Calculated properties

According to r2SCAN, Ce6MgN8 (Fm-3m) has a density ρ of 6.84 g/cc, an energy relative to competing phases of 240 meV/atom, an atomization energy per atom of 5.56 eV/atom and a DOS at E_F of 0.70 per eV per atom.
At the r2SCAN level, intermetallic Mn3Os2Ir4 (I4/mmm, tetragonal) shows a maximum local magnetic moment of 3.48 Bohr magnetons, a saturation magnetisation μ_0M_s of 0.00 T, an absolute value of the spin polarization at E_F of 0.00 % and an E(lowest non-FM order) − E(FM) of -350 meV per magnetic atom.
At the r²SCAN+rVV10 level, NbIn32Sn16Te15 (P2) shows a maximum local magnetic moment of 1.75 Bohr magnetons and a saturation magnetisation μ_0M_s of 0.03 T.
At the r2SCAN level, IrSiP (011) (Pmn2_1, orthorhombic) shows a surface energy of 1.9 J m-2.
At the r2SCAN level, ZnInGaSnAs2P2 (P1, triclinic) shows an optical dielectric constant calculated with r2SCAN of 11.20.
At the HSE06 level, Gd7HfV7SiO32 (I222) shows an average volume per atom of 13 Å³ per atom.
At the r2SCAN level, the potassium nickel arsenide K2NiAs2 (Cmcm, orthorhombic) (remark: the magnetic order is undecided) shows a total magnetic moment per atom of 0.1 μ_B/atom.
At the r2SCAN level, the scandium tantalum sulfide ScTa2S4 (P2_1/m, monoclinic) shows a density ρ of 6.26 g/cc, an energy relative to competing phases of 105 meV/atom, an atomization energy per atom of 6.01 eV/atom and a DOS at E_F of 0.19 per eV per atom.